DFT results

Task: estimate the DFT-PBEsol result for the (110) surface of NbV4W5 [P4/mmm] (8.7 Å film).
Answer: specific surface energy 3.09 J m⁻²

Q: What does BEEF-vdW give for orthorhombic Zr3N2 [Immm]?
A: The D(E) averaged from about 0.4 eV below to about 0.4 eV above EF is 0.462 states/eV per atom.

Task: estimate the DFT-PBEsol result for a substitutional Ga impurity at the Cu site (Ga(Cu)) (site 1 of 2) in kesterite-type Cu2ZnGeS4 (substituted fraction x = 1/8).
Answer: reflectance R at λ = 589 nm 27.86 %, index of refraction n for 589 nm light 3.000, index of refraction n for 193 nm light 2.324 and extinction coefficient at 193 nm 2.133

Task: estimate the MS0 result for a (010)-oriented surface of orthorhombic AuAg4Al [Cmmm] (6.3-Å-thick slab) (remark: doubtful: the k-mesh, or the interpolation on it, may be too coarse).
Answer: workfunction 4.41 eV

Q: What does PET-OMAD-S (machine-learned potential) give for tetragonal Rb2CdCl2Br2 [I4/mmm]?
A: The incompressibility is 19 GPa.

Q: What does PBEsol+DMFT give for neutral interstitial N (N(i)) in orthorhombic HfCrAl4 [Pmma] (24-atom simulation cell)?
A: The largest paramagnetic-state d-shell local moment at long times is 1.156 μB and the instantaneous d-shell moment (maximum over sites) is 2.237 μB.

Q: What does optB86b-vdW give for SnGeSe2Te2 [P1]?
A: The strong optical absorption onset E_onset at 10 μm⁻¹ is 1.284 eV, the reflectance R at λ = 589 nm is 34.74 %, the index of refraction n for 589 nm light is 3.093, the extinction coefficient at 589 nm is 1.485, the index of refraction n for 193 nm light is 1.382 and the extinction coefficient at 193 nm is 1.873.

Q: What does DFT-HSE06 give for a (10-10)-oriented surface of rhombohedral PbSnSSe [R-3m] (4.8-Å-thick slab) (remark: doubtful: a label or description may not fit the structure that was computed)?
A: The E_vac − E_VBM is 5.16 eV.

Q: What does r2SCAN+D3(BJ)-ATM give for BiSO [I4/mmm]?
A: The calculated minimum direct band gap is 1.233 eV.

Q: What does DFT-r2SCAN give for a substitutional vanadium impurity at the Au site in A15 Ta3Au [Pm-3n] (substituted fraction x = 1/8)?
A: The substitutional energy is -0.86 eV.

Q: What does DFT-PBEsol give for a (10-10)-oriented surface of trigonal Hf6In2N [P-3m1] (10.8-Å-thick slab)?
A: The specific surface energy is 1.65 J m⁻².

Task: estimate the PET-OMat-S (machine-learned potential) result for triclinic CuAuB2S4 [P1].
Answer: E_f -0.19 eV atom⁻¹